Q: What does binary-encounter-Bethe (BEB) theory on Hartree-Fock orbitals with an ωB97M-V threshold give for gaseous InMe(NMe2)2 (name: bis(dimethylamido)(methyl)indium) (remark: this method missed its lab check)?
A: The maximum total ionisation cross section by electron impact is 22.8 Å².